{"formula": "oxidative addition CuCl(g) + HCl(g) → CuHCl2(g)", "xc": "transition-state theory with Eckart tunneling on ωB97M-V//ωB97X-D3(BJ)", "remark": "this method missed its lab check on rates; needs a change of spin, so may be far slower; may be far slower at low pressure; a path in another spin may be far faster", "triplet-channel log₁₀[k∞(100 °C)/(cm³ molecule⁻¹ s⁻¹)]": -46.9, "triplet-channel log₁₀[k∞(200 °C)/(cm³ molecule⁻¹ s⁻¹)]": -39.3, "triplet-channel log₁₀[k∞(300 °C)/(cm³ molecule⁻¹ s⁻¹)]": -34.4, "triplet-channel log₁₀[k∞(400 °C)/(cm³ molecule⁻¹ s⁻¹)]": -30.9}
{"formula": "the gas-phase reaction Si(CH3)3(NHSi(CH3)3) + SiH3NHSiH3 → Si(CH3)3(N(SiH3)2) + Si(CH3)3(NH2)", "case": "second reactant: a molecular model of an imide bridge; surface modeled: silicon nitride", "xc": "transition-state theory with Eckart tunneling on ωB97M-V//ωB97X-D3(BJ)", "remark": "not checked against measurements", "log10 of the high-pressure-limit rate constant (cm³ molecule⁻¹ s⁻¹) at 100 °C": -36.8, "log10 of the high-pressure-limit rate constant (cm³ molecule⁻¹ s⁻¹) at 200 °C": -32.7, "log10 of the high-pressure-limit rate constant (cm³ molecule⁻¹ s⁻¹) at 300 °C": -30.0, "log10 of the high-pressure-limit rate constant (cm³ molecule⁻¹ s⁻¹) at 400 °C": -28.0}
{"formula": "vapor-phase conversion of Pt(CH3)2(CO)2 and AlCl3 into Pt(CH3)Cl(CO)2 and Al(CH3)Cl2 by exchange of ligands", "xc": "transition-state theory with Eckart tunneling on PBE0-D3(BJ)//ωB97X-D3(BJ)", "remark": "not checked against measurements; overstated, as the saddle lies below the reactants", "log10 of the high-pressure-limit rate constant (cm³ molecule⁻¹ s⁻¹) at 100 °C": -16.5, "log10 of the high-pressure-limit rate constant (cm³ molecule⁻¹ s⁻¹) at 200 °C": -16.3, "log10 of the high-pressure-limit rate constant (cm³ molecule⁻¹ s⁻¹) at 300 °C": -16.1, "log10 of the high-pressure-limit rate constant (cm³ molecule⁻¹ s⁻¹) at 400 °C": -16.0}
{"formula": "vapor-phase conversion of SiH(CH3)3 and OH into Si(CH3)3 and H2O by an abstraction mechanism", "xc": "transition-state theory with Eckart tunneling on ωB97M-V//ωB97X-D3(BJ)", "remark": "overstated, as the saddle lies below the reactants", "log10 of the high-pressure-limit rate constant (cm³ molecule⁻¹ s⁻¹) at 100 °C": -10.5, "log10 of the high-pressure-limit rate constant (cm³ molecule⁻¹ s⁻¹) at 200 °C": -10.6, "log10 of the high-pressure-limit rate constant (cm³ molecule⁻¹ s⁻¹) at 300 °C": -10.7, "log10 of the high-pressure-limit rate constant (cm³ molecule⁻¹ s⁻¹) at 400 °C": -10.8}